First-principles data

BaLaO6RuSr in R3, #146, -1.5% uniaxial strain along [11-20]
functional: GGA-PBEsol
remark: not the ground state
volume: 15 Å³ per atom

Mo6SiAs in Pm-3
functional: GGA-PBEsol
ρ(300 K): 15 μΩ cm

AlGa4In2P7 in Imm2, #44, -1% uniaxial strain along [100]
functional: HSE06 hybrid DFT
computed electronic band gap: 2.1 eV

MoSi2-type PdTi2
functional: r2SCAN+D3(BJ)
DOS near EF (about ±0.2 eV): 0.563 states/eV per atom
mean magnitude of the group velocity on the Fermi surface: 4.550 10⁵ m/s

BiNbO6Sn2 in R3, #146
functional: r2SCAN meta-GGA
electron effective mass: 1.23 m0

CGe6Si in R3m, #160, +1% uniaxial strain along [0001], other dimensions held
functional: r2SCAN meta-GGA
DOS near EF (about ±0.2 eV): 0.060 states/eV per atom
ΔE vs. the undeformed cell: 1.197 meV per atom
axial stress under uniaxial loading (tensile positive): 1.956 GPa

H2TeZr in R-3m, #166
functional: r2SCAN+rVV10
theoretical density: 6.140 g/cm^3
nearest-neighbor distance averaged over all atoms: 2.293 angstrom
unit-cell parameter a: 3.605 angstrom
c-axis lattice parameter: 31.84 angstrom
mean bond length between the Zr site and its 7 nearest neighbours: 2.172 angstrom

Li2Tl2STe2Se in C2
functional: GGA-PBEsol
longitudinal sound velocity vl (polycrystalline): 2.784 km/s
transverse acoustic velocity vT in polycrystalline form: 1.425 km/s
Debye temperature ΘD from the average sound velocity: 155.2 K

orthorhombic gadolinium scandate, -3% uniaxial strain along [001]
functional: HISS
computed electronic band gap: 7.1 eV

Co4ScZn in F-43m, #216
functional: GGA-PBEsol
remark: without LO-TO splitting
highest phonon wavenumber at q = 0 (without LO–TO splitting): 379 cm⁻¹

AgGaHf4 in I422, #97
functional: GGA-PBEsol
in-plane ρ0 × λ (⊥ c): 24.82 10⁻¹⁶ Ω m²
ρ0λ along c: 14.77 10⁻¹⁶ Ω m²
νH: 0.369
longitudinal sound velocity vl (polycrystalline): 3.710 km/s
transverse acoustic velocity vT in polycrystalline form: 1.690 km/s
Debye temperature ΘD from the average sound velocity: 210.6 K

PtSi in Cmcm
functional: GGA-PBEsol
ρ(300 K): 19 μΩ cm
measured: PtSi (Pnma): resistivity = 30 μΩ cm